* gaseous SbFCl⁻, singlet, anion of: chlorofluoroantimony: PBE0-D3(BJ)//ωB97X-D3(BJ) (remark: a ground state's spin is unsure) electronic energy of the triplet state with respect to the singlet state 0.02 eV